First-principles data

gaseous Sn(SiH3)4 by PBE0-D3(BJ) → total dipole moment 0.01 D, orbital energy of the HOMO -7.61 eV, calculated HOMO-LUMO energy gap 7.06 eV, E<sub>ZPVE</sub> 257.7 kJ mol⁻¹, standard molar entropy at 298 K 470 J/(mol K), wavenumber of the strongest IR-active mode in the harmonic approximation 837 cm^-1